First-principles data

| formula | system | method | remark | result |
|---|---|---|---|---|
| bare TiN(100) | surface Ti atom (bonded to 5 N, and to N of the adsorbate; level with the adsorbate-free surface's top heavy atom; one of 3 alike) beside intact adsorbed Hf(NEtMe)4, coverage 0.56 per nm² | r²SCAN+rVV10 | - | shortest bond length Ti-N 2.10 Å; longest bond length Ti-N 2.17 Å; bond length Ti-N (to the adsorbate) 2.38 Å |
| reaction Al(CH3)ClI* → AlClI* + CH3* on Al/Cu-terminated η2-CuAl(001) (axes b < c < a) | - | rev-vdW-DF2 | this method puts whole depositions too far uphill | reaction energy (each species adsorbed separately) 0.20 eV |
| cubic diamond (C) | V_{C}–Mg_{C} center, in its lowest form at each charge | DD-r²SCAN | the spin is unsure | lowest principal value of the elastic dipole (positive if it expands the crystal) (charge -1, Fermi level at the valence band top) 6.0 eV; middle principal value of the elastic dipole (positive if it expands the crystal) (charge -1, Fermi level at the valence band top) 17.9 eV; highest principal value of the elastic dipole (positive if it expands the crystal) (charge -1, Fermi level at the valence band top) 30.5 eV |
| amorphous In-Ga-Zn oxide (In:Ga:Zn = 2:3:1) | In atom (bonded to 6 O and 1 H; to 6 O without the defect; 2.06 Å from the defect) at an O vacancy holding one H (charge +1; as H on metal; the missing O was bonded to 3 In and 1 Ga; nearest metals In at 2.3 Å, In at 2.4 Å, Ga at 2.4 Å, In at 2.5 Å and Ga at 2.8 Å) | LAK on r²SCAN geometries | such values missed their lab check, which had only other elements; a learned potential made the glass | quadrupole coupling C_Q of ¹¹⁵In -178 MHz |